Relaxed structures from a DFT study of GaMe3 adsorbed on GaN(10-10), with one F on each top Ga and one H on each top N

They can include metastable forms and reference structures, such as a clean host or a free molecule. Learned potentials proposed many of the starting structures, and made any amorphous part.

A slab (C3F12Ga49H21N48), relaxed in r2SCAN+rVV10 with the first 60 atoms held:
133
Lattice="10.8451 0 0 -4.9375 9.0948 0 0 0 33" pbc="T T F"
F 1.775 0.061 5
F 4.566 1.577 5.001
F 7.358 3.093 5.001
F -0.695 4.609 5
F 2.098 6.124 5
F 4.889 7.641 5
H 8.356 1.256 5.646
H 0.303 2.772 5.646
H 3.095 4.287 5.646
H 5.887 5.803 5.646
H -2.166 7.319 5.646
H 0.626 8.835 5.646
Ga 1.409 0.735 6.594
N 8.537 0.923 6.599
Ga 4.201 2.25 6.594
N 0.484 2.439 6.599
Ga 6.993 3.766 6.594
N 3.276 3.954 6.599
Ga -1.06 5.282 6.594
N 6.068 5.47 6.599
Ga 1.732 6.798 6.594
N -1.985 6.986 6.599
Ga 4.524 8.314 6.594
N 0.807 8.502 6.599
Ga 6.811 0.772 7.478
N 3.098 0.953 7.52
Ga -1.242 2.288 7.478
N 5.89 2.469 7.52
Ga 1.55 3.803 7.478
N -2.163 3.984 7.52
Ga 4.343 5.319 7.478
N 0.629 5.5 7.52
Ga -3.711 6.835 7.478
N 3.421 7.016 7.52
Ga -0.918 8.351 7.478
N -4.632 8.532 7.52
Ga 0 0 9.345
N 7.122 0.199 9.311
Ga 2.792 1.516 9.345
N -0.931 1.714 9.311
Ga 5.585 3.031 9.345
N 1.862 3.23 9.311
Ga -2.469 4.547 9.345
N 4.654 4.746 9.312
Ga 0.324 6.063 9.345
N -3.399 6.262 9.311
Ga 3.116 7.579 9.345
N -0.607 7.777 9.311
Ga 5.423 0 10.237
Ga 8.214 1.516 10.238
Ga 0.162 3.032 10.237
Ga 2.954 4.548 10.237
Ga 5.746 6.063 10.238
Ga -2.307 7.579 10.237
N 1.7 0.198 10.264
N 4.492 1.714 10.264
N 7.284 3.23 10.265
N -0.769 4.745 10.264
N 2.023 6.261 10.264
N 4.816 7.777 10.264
Ga 1.396 0.758 12.098
N 8.519 0.956 12.068
Ga 4.188 2.275 12.096
N 0.466 2.471 12.069
Ga 6.979 3.789 12.097
N 3.258 3.987 12.068
Ga -1.073 5.306 12.095
N 6.051 5.503 12.069
Ga 1.72 6.821 12.096
N -2.003 7.019 12.07
Ga 4.511 8.337 12.096
N 0.788 8.533 12.069
Ga 6.818 0.759 12.986
N 3.097 0.957 13.023
Ga -1.235 2.273 12.987
N 5.888 2.471 13.021
Ga 1.558 3.789 12.986
N -2.164 3.988 13.021
Ga 4.349 5.306 12.986
N 0.626 5.503 13.021
Ga 7.14 6.823 12.986
N 3.42 7.019 13.02
Ga -0.911 8.339 12.986
N 6.21 8.535 13.022
N 7.125 0.193 14.806
N 9.914 1.71 14.811
N 1.865 3.227 14.811
N 4.657 4.741 14.805
N -3.395 6.259 14.815
N -0.609 7.772 14.816
Ga 10.83 0.013 14.857
Ga 2.79 1.535 14.857
Ga 5.576 3.045 14.856
Ga 8.367 4.559 14.852
Ga 0.318 6.078 14.852
Ga 3.109 7.593 14.855
N 1.711 0.177 15.717
Ga 8.224 1.493 15.733
N 4.517 1.677 15.734
Ga 0.174 3.009 15.731
N 7.304 3.195 15.722
Ga 2.968 4.528 15.732
N -0.754 4.718 15.732
Ga 5.756 6.036 15.737
N 2.042 6.226 15.721
Ga -2.308 7.579 15.706
N 4.832 7.737 15.734
Ga 0.502 9.071 15.737
H 1.552 0.47 16.688
H 4.33 1.98 16.698
H 7.119 3.527 16.674
H -0.917 5.016 16.698
H 1.865 6.563 16.673
H 4.681 8.059 16.698
F 8.554 0.843 17.339
F 0.511 2.387 17.348
F 3.33 3.897 17.339
F 6.162 5.284 17.292
F 0.909 8.317 17.291
F -2.005 7.005 17.383
H 2.82 1.449 18.182
H -4.898 9.041 18.177
H 4.328 0.504 18.488
H 5.915 7.264 18.486
C 3.324 0.742 18.847
C 6.265 8.234 18.843
Ga -2.642 8.194 19.238
H 3.456 1.279 19.792
H 5.744 8.421 19.788
H -1.004 6.421 20.046
C -1.909 6.863 20.469
H -2.619 6.062 20.676
H -1.628 7.325 21.419

A slab (C3F12Ga49H21N48), relaxed in r2SCAN+rVV10 with the first 60 atoms held:
133
Lattice="10.8451 0 0 -4.9375 9.0948 0 0 0 33" pbc="T T F"
F 1.775 0.061 5
F 4.566 1.577 5.001
F 7.358 3.093 5.001
F -0.695 4.609 5
F 2.098 6.124 5
F 4.889 7.641 5
H 8.356 1.256 5.646
H 0.303 2.772 5.646
H 3.095 4.287 5.646
H 5.887 5.803 5.646
H -2.166 7.319 5.646
H 0.626 8.835 5.646
Ga 1.409 0.735 6.594
N 8.537 0.923 6.599
Ga 4.201 2.25 6.594
N 0.484 2.439 6.599
Ga 6.993 3.766 6.594
N 3.276 3.954 6.599
Ga -1.06 5.282 6.594
N 6.068 5.47 6.599
Ga 1.732 6.798 6.594
N -1.985 6.986 6.599
Ga 4.524 8.314 6.594
N 0.807 8.502 6.599
Ga 6.811 0.772 7.478
N 3.098 0.953 7.52
Ga -1.242 2.288 7.478
N 5.89 2.469 7.52
Ga 1.55 3.803 7.478
N -2.163 3.984 7.52
Ga 4.343 5.319 7.478
N 0.629 5.5 7.52
Ga -3.711 6.835 7.478
N 3.421 7.016 7.52
Ga -0.918 8.351 7.478
N -4.632 8.532 7.52
Ga 0 0 9.345
N 7.122 0.199 9.311
Ga 2.792 1.516 9.345
N -0.931 1.714 9.311
Ga 5.585 3.031 9.345
N 1.862 3.23 9.311
Ga -2.469 4.547 9.345
N 4.654 4.746 9.312
Ga 0.324 6.063 9.345
N -3.399 6.262 9.311
Ga 3.116 7.579 9.345
N -0.607 7.777 9.311
Ga 5.423 0 10.237
Ga 8.214 1.516 10.238
Ga 0.162 3.032 10.237
Ga 2.954 4.548 10.237
Ga 5.746 6.063 10.238
Ga -2.307 7.579 10.237
N 1.7 0.198 10.264
N 4.492 1.714 10.264
N 7.284 3.23 10.265
N -0.769 4.745 10.264
N 2.023 6.261 10.264
N 4.816 7.777 10.264
Ga 1.396 0.758 12.098
N 8.519 0.956 12.068
Ga 4.188 2.275 12.096
N 0.466 2.471 12.069
Ga 6.98 3.789 12.097
N 3.258 3.987 12.068
Ga -1.073 5.306 12.095
N 6.052 5.503 12.069
Ga 1.72 6.821 12.096
N -2.003 7.019 12.069
Ga 4.511 8.337 12.096
N 0.789 8.533 12.069
Ga 6.818 0.759 12.985
N 3.097 0.957 13.022
Ga -1.234 2.274 12.986
N 5.888 2.471 13.02
Ga 1.558 3.79 12.986
N -2.163 3.989 13.021
Ga 4.349 5.306 12.986
N 0.626 5.503 13.021
Ga -3.705 6.823 12.985
N 3.42 7.019 13.02
Ga -0.911 8.339 12.985
N 6.21 8.535 13.022
N 7.125 0.193 14.805
N 9.915 1.71 14.811
N 1.865 3.228 14.811
N 4.657 4.741 14.806
N -3.394 6.26 14.815
N -0.608 7.772 14.814
Ga 10.831 0.013 14.857
Ga 2.79 1.536 14.857
Ga 5.577 3.045 14.855
Ga 8.367 4.56 14.852
Ga 0.318 6.078 14.852
Ga 3.109 7.593 14.855
N 1.712 0.177 15.716
Ga 8.224 1.494 15.732
N 4.517 1.678 15.734
Ga 0.174 3.01 15.73
N 7.304 3.196 15.721
Ga 2.968 4.529 15.732
N -0.753 4.718 15.732
Ga 5.757 6.037 15.737
N 2.042 6.226 15.721
Ga -2.307 7.58 15.704
N 4.832 7.737 15.734
Ga 0.502 9.071 15.737
H 1.552 0.471 16.687
H 4.33 1.981 16.698
H 7.119 3.528 16.674
H -0.916 5.017 16.698
H 1.864 6.563 16.673
H 4.681 8.059 16.698
F 8.553 0.845 17.339
F 0.513 2.386 17.346
F 3.333 3.899 17.339
F 6.167 5.288 17.292
F 0.909 8.32 17.291
F -1.997 7.01 17.382
H 2.816 1.457 18.187
H -4.899 9.047 18.184
H 4.324 0.51 18.482
H 5.915 7.266 18.48
C 3.322 0.746 18.846
C 6.265 8.235 18.843
Ga -2.64 8.193 19.23
H 3.458 1.279 19.793
H 5.744 8.412 19.79
H -2.399 5.877 20.288
H -0.838 6.72 20.293
C -1.913 6.842 20.439
H -2.072 7.13 21.481

A slab (C3F12Ga49H21N48), relaxed in r2SCAN+rVV10 with the first 60 atoms held:
133
Lattice="10.8451 0 0 -4.9375 9.0948 0 0 0 33" pbc="T T F"
F 1.775 0.061 5
F 4.566 1.577 5.001
F 7.358 3.093 5.001
F -0.695 4.609 5
F 2.098 6.124 5
F 4.889 7.641 5
H 8.356 1.256 5.646
H 0.303 2.772 5.646
H 3.095 4.287 5.646
H 5.887 5.803 5.646
H -2.166 7.319 5.646
H 0.626 8.835 5.646
Ga 1.409 0.735 6.594
N 8.537 0.923 6.599
Ga 4.201 2.25 6.594
N 0.484 2.439 6.599
Ga 6.993 3.766 6.594
N 3.276 3.954 6.599
Ga -1.06 5.282 6.594
N 6.068 5.47 6.599
Ga 1.732 6.798 6.594
N -1.985 6.986 6.599
Ga 4.524 8.314 6.594
N 0.807 8.502 6.599
Ga 6.811 0.772 7.478
N 3.098 0.953 7.52
Ga -1.242 2.288 7.478
N 5.89 2.469 7.52
Ga 1.55 3.803 7.478
N -2.163 3.984 7.52
Ga 4.343 5.319 7.478
N 0.629 5.5 7.52
Ga -3.711 6.835 7.478
N 3.421 7.016 7.52
Ga -0.918 8.351 7.478
N -4.632 8.532 7.52
Ga 0 0 9.345
N 7.122 0.199 9.311
Ga 2.792 1.516 9.345
N -0.931 1.714 9.311
Ga 5.585 3.031 9.345
N 1.862 3.23 9.311
Ga -2.469 4.547 9.345
N 4.654 4.746 9.312
Ga 0.324 6.063 9.345
N -3.399 6.262 9.311
Ga 3.116 7.579 9.345
N -0.607 7.777 9.311
Ga 5.423 0 10.237
Ga 8.214 1.516 10.238
Ga 0.162 3.032 10.237
Ga 2.954 4.548 10.237
Ga 5.746 6.063 10.238
Ga -2.307 7.579 10.237
N 1.7 0.198 10.264
N 4.492 1.714 10.264
N 7.284 3.23 10.265
N -0.769 4.745 10.264
N 2.023 6.261 10.264
N 4.816 7.777 10.264
Ga 1.395 0.758 12.093
N 8.513 0.955 12.076
Ga 4.188 2.273 12.093
N 0.463 2.47 12.069
Ga 6.981 3.789 12.094
N 3.258 3.988 12.07
Ga -1.075 5.309 12.093
N 6.053 5.504 12.071
Ga 1.718 6.823 12.094
N -2 7.024 12.073
Ga 4.511 8.341 12.094
N 0.79 8.534 12.07
Ga 6.811 0.749 13.01
N 3.095 0.954 13.011
Ga 9.608 2.273 12.987
N 5.891 2.468 13.011
Ga 1.553 3.792 12.982
N -2.164 3.989 13.019
Ga 4.351 5.31 12.984
N 0.622 5.505 13.017
Ga -3.702 6.826 12.988
N 3.42 7.022 13.01
Ga -0.902 8.342 13.002
N -4.634 8.538 13.022
N 7.108 0.185 14.843
Ga 2.788 1.529 14.835
N 9.914 1.711 14.819
Ga 5.577 3.042 14.833
N 1.857 3.221 14.803
Ga 8.363 4.566 14.844
N 4.663 4.743 14.809
Ga 0.306 6.088 14.844
N -3.397 6.264 14.818
Ga 3.11 7.591 14.842
N -0.596 7.791 14.83
Ga -0.009 0.015 14.854
N 1.718 0.172 15.729
Ga 8.219 1.496 15.727
N 4.501 1.7 15.7
Ga 0.173 3.015 15.729
N 7.298 3.201 15.715
Ga 2.972 4.518 15.71
N -0.757 4.717 15.726
Ga 5.75 6.044 15.742
N 2.037 6.21 15.68
Ga -2.292 7.564 15.725
N 4.837 7.748 15.715
Ga 0.496 9.065 15.879
H 4.304 2.061 16.639
H 1.541 0.507 16.681
H 7.115 3.536 16.665
H -0.938 5.039 16.681
H 2.007 6.493 16.663
H 4.617 8 16.685
F 3.288 3.842 17.326
F 6.17 5.367 17.328
F 8.531 0.941 17.389
F 0.524 2.395 17.355
F -1.9 6.952 17.354
C 0.705 8.627 17.785
H 0.531 7.561 17.943
F 3.39 6.914 17.956
H 1.703 8.939 18.1
H 4.894 0.063 18.377
H 1.57 4.713 18.874
H 0.275 5.766 19.51
C 1.31 5.442 19.643
Ga 2.517 6.953 19.551
H 8.507 0.095 19.927
H 1.378 4.953 20.616
C 3.238 8.401 20.603
H 4.1 8.046 21.171
H 2.506 8.799 21.304

A slab (C3F12Ga49H21N48), relaxed in r2SCAN+rVV10 with the first 60 atoms held:
133
Lattice="10.8451 0 0 -4.9375 9.0948 0 0 0 33" pbc="T T F"
F 1.775 0.061 5
F 4.566 1.577 5.001
F 7.358 3.093 5.001
F -0.695 4.609 5
F 2.098 6.124 5
F 4.889 7.641 5
H 8.356 1.256 5.646
H 0.303 2.772 5.646
H 3.095 4.287 5.646
H 5.887 5.803 5.646
H -2.166 7.319 5.646
H 0.626 8.835 5.646
Ga 1.409 0.735 6.594
N 8.537 0.923 6.599
Ga 4.201 2.25 6.594
N 0.484 2.439 6.599
Ga 6.993 3.766 6.594
N 3.276 3.954 6.599
Ga -1.06 5.282 6.594
N 6.068 5.47 6.599
Ga 1.732 6.798 6.594
N -1.985 6.986 6.599
Ga 4.524 8.314 6.594
N 0.807 8.502 6.599
Ga 6.811 0.772 7.478
N 3.098 0.953 7.52
Ga -1.242 2.288 7.478
N 5.89 2.469 7.52
Ga 1.55 3.803 7.478
N -2.163 3.984 7.52
Ga 4.343 5.319 7.478
N 0.629 5.5 7.52
Ga -3.711 6.835 7.478
N 3.421 7.016 7.52
Ga -0.918 8.351 7.478
N -4.632 8.532 7.52
Ga 0 0 9.345
N 7.122 0.199 9.311
Ga 2.792 1.516 9.345
N -0.931 1.714 9.311
Ga 5.585 3.031 9.345
N 1.862 3.23 9.311
Ga -2.469 4.547 9.345
N 4.654 4.746 9.312
Ga 0.324 6.063 9.345
N -3.399 6.262 9.311
Ga 3.116 7.579 9.345
N -0.607 7.777 9.311
Ga 5.423 0 10.237
Ga 8.214 1.516 10.238
Ga 0.162 3.032 10.237
Ga 2.954 4.548 10.237
Ga 5.746 6.063 10.238
Ga -2.307 7.579 10.237
N 1.7 0.198 10.264
N 4.492 1.714 10.264
N 7.284 3.23 10.265
N -0.769 4.745 10.264
N 2.023 6.261 10.264
N 4.816 7.777 10.264
Ga 1.397 0.762 12.094
N 8.523 0.96 12.073
Ga 4.184 2.277 12.094
N 0.468 2.472 12.07
Ga 6.981 3.79 12.094
N 3.251 3.987 12.075
Ga -1.071 5.304 12.094
N 6.05 5.504 12.072
Ga 1.716 6.82 12.092
N -2.002 7.018 12.07
Ga 4.511 8.341 12.095
N 0.788 8.535 12.068
Ga 6.818 0.762 12.98
N 3.096 0.96 13.022
Ga -1.222 2.276 13.006
N 5.886 2.475 13.018
Ga 1.548 3.784 13.01
N 8.679 3.985 13.012
Ga 4.345 5.307 12.98
N 0.629 5.504 13.015
Ga -3.701 6.825 12.985
N 3.415 7.019 13.013
Ga -0.913 8.341 12.99
N -4.631 8.535 13.012
Ga 0.001 0.022 14.843
N 7.116 0.201 14.806
N -0.911 1.719 14.829
Ga 5.578 3.046 14.845
N 1.849 3.227 14.838
Ga -2.461 4.555 14.839
N 4.659 4.747 14.816
Ga 0.306 6.07 14.844
N 7.448 6.252 14.819
Ga 3.089 7.599 14.838
N -0.608 7.774 14.812
Ga 2.781 1.542 14.852
N 1.736 0.164 15.706
Ga 8.235 1.492 15.714
N 4.513 1.687 15.729
N 7.303 3.199 15.718
Ga 2.956 4.532 15.721
N -0.753 4.712 15.703
Ga 5.748 6.077 15.682
N 2.033 6.234 15.727
Ga -2.298 7.552 15.749
N 4.811 7.753 15.682
Ga 0.492 9.072 15.729
Ga 0.183 2.983 15.907
H -0.95 5.084 16.637
H 1.529 0.366 16.688
H 4.341 2.013 16.684
H 7.146 3.495 16.684
H 1.86 6.569 16.68
H 4.72 8.064 16.654
F 3.361 3.906 17.342
F -1.841 6.81 17.3
F 0.856 8.438 17.343
F 8.54 0.899 17.358
F 6.058 5.411 17.367
C 0.429 2.491 17.782
F 6.471 8.038 17.849
H 0.142 1.456 17.972
H 1.46 2.655 18.097
H -0.215 3.118 18.405
H 3.595 7.717 18.597
H 3.524 5.932 18.709
Ga 5.915 6.706 19.011
C 3.974 6.838 19.124
H -2.522 6.434 19.673
H 7.399 4.994 20.142
C 7.386 6.086 20.105
H 3.647 6.918 20.162
H 7.305 6.452 21.129

A slab (C3F12Ga49H21N48), relaxed in r2SCAN+rVV10 with the first 60 atoms held:
133
Lattice="10.8451 0 0 -4.9375 9.0948 0 0 0 33" pbc="T T F"
F 1.775 0.061 5
F 4.566 1.577 5.001
F 7.358 3.093 5.001
F -0.695 4.609 5
F 2.098 6.124 5
F 4.889 7.641 5
H 8.356 1.256 5.646
H 0.303 2.772 5.646
H 3.095 4.287 5.646
H 5.887 5.803 5.646
H -2.166 7.319 5.646
H 0.626 8.835 5.646
Ga 1.409 0.735 6.594
N 8.537 0.923 6.599
Ga 4.201 2.25 6.594
N 0.484 2.439 6.599
Ga 6.993 3.766 6.594
N 3.276 3.954 6.599
Ga -1.06 5.282 6.594
N 6.068 5.47 6.599
Ga 1.732 6.798 6.594
N -1.985 6.986 6.599
Ga 4.524 8.314 6.594
N 0.807 8.502 6.599
Ga 6.811 0.772 7.478
N 3.098 0.953 7.52
Ga -1.242 2.288 7.478
N 5.89 2.469 7.52
Ga 1.55 3.803 7.478
N -2.163 3.984 7.52
Ga 4.343 5.319 7.478
N 0.629 5.5 7.52
Ga -3.711 6.835 7.478
N 3.421 7.016 7.52
Ga -0.918 8.351 7.478
N -4.632 8.532 7.52
Ga 0 0 9.345
N 7.122 0.199 9.311
Ga 2.792 1.516 9.345
N -0.931 1.714 9.311
Ga 5.585 3.031 9.345
N 1.862 3.23 9.311
Ga -2.469 4.547 9.345
N 4.654 4.746 9.312
Ga 0.324 6.063 9.345
N -3.399 6.262 9.311
Ga 3.116 7.579 9.345
N -0.607 7.777 9.311
Ga 5.423 0 10.237
Ga 8.214 1.516 10.238
Ga 0.162 3.032 10.237
Ga 2.954 4.548 10.237
Ga 5.746 6.063 10.238
Ga -2.307 7.579 10.237
N 1.7 0.198 10.264
N 4.492 1.714 10.264
N 7.284 3.23 10.265
N -0.769 4.745 10.264
N 2.023 6.261 10.264
N 4.816 7.777 10.264
Ga 1.397 0.756 12.093
N 8.513 0.957 12.075
Ga 4.189 2.274 12.093
N 0.464 2.468 12.07
Ga 6.982 3.789 12.094
N 3.257 3.988 12.072
Ga -1.076 5.308 12.094
N 6.052 5.503 12.069
Ga 1.719 6.823 12.095
N -2.001 7.023 12.073
Ga 4.51 8.343 12.092
N 0.79 8.534 12.069
Ga 6.809 0.752 13.007
N 3.097 0.954 13.01
Ga 9.608 2.276 12.99
N 5.89 2.472 13.012
Ga 1.551 3.788 12.983
N -2.166 3.989 13.021
Ga 4.351 5.312 12.979
N 0.626 5.501 13.012
Ga -3.702 6.824 12.986
N 3.422 7.024 13.017
Ga -0.9 8.338 13.005
N 6.21 8.536 13.018
Ga -0.004 0.024 14.846
N 7.102 0.198 14.836
Ga 2.792 1.52 14.836
N -0.926 1.719 14.819
Ga 5.578 3.036 14.838
N 1.862 3.219 14.817
N 4.659 4.741 14.808
Ga 0.31 6.076 14.841
N 7.444 6.256 14.813
Ga 3.109 7.619 14.842
N -0.593 7.778 14.827
Ga -2.477 4.563 14.854
N 1.723 0.161 15.711
Ga 8.222 1.496 15.724
N 4.504 1.694 15.7
N 7.298 3.2 15.727
Ga 2.953 4.54 15.667
N -0.758 4.711 15.721
Ga 5.756 6.047 15.729
N 2.056 6.238 15.674
Ga -2.288 7.557 15.723
N 4.838 7.752 15.728
Ga 0.176 3.022 15.761
Ga 0.501 9.045 15.897
H 1.537 0.499 16.66
H 4.324 2.021 16.651
H 7.116 3.532 16.679
H -0.862 5.035 16.688
H 1.849 6.423 16.66
H 4.664 8.079 16.683
F 8.566 0.848 17.346
F 0.567 2.226 17.303
F 6.074 5.359 17.337
F 3.364 3.915 17.352
F -1.985 6.944 17.358
C 0.655 8.61 17.795
F 0.994 5.055 17.879
H 0.581 7.538 17.988
H 1.588 8.995 18.207
H 3.219 7.055 18.345
H -0.181 9.074 18.323
Ga 2.413 4.715 19.018
H 4.5 6.146 19.164
C 3.432 6.37 19.169
H 1.479 2.449 19.552
C 2.098 3.152 20.109
H 3.193 6.901 20.092
H 3.04 2.673 20.381
H 1.581 3.422 21.031

The free adsorbate (C3GaH9), relaxed in r2SCAN+rVV10:
13
C3GaH9
Ga -0.006 0.015 0.01
C 1.123 1.503 -0.583
H 0.545 2.398 -0.815
H 1.646 1.207 -1.498
H 1.888 1.755 0.153
C -1.868 -0.119 -0.589
H -2.503 -0.593 0.16
H -1.907 -0.749 -1.484
H -2.293 0.849 -0.855
C 0.738 -1.369 1.183
H 0.252 -2.335 1.042
H 1.814 -1.489 1.051
H 0.572 -1.073 2.224
